Formula & Space group & Case & Method & Average distance between Ta and its 3 nearest neighbours [Å] & Average distance between Nb and its 3 nearest neighbours [Å] \\
\hline
GaNbTaC & Pm & 1 + 1 superlattice & r2SCAN & 2.171 & 2.193 \\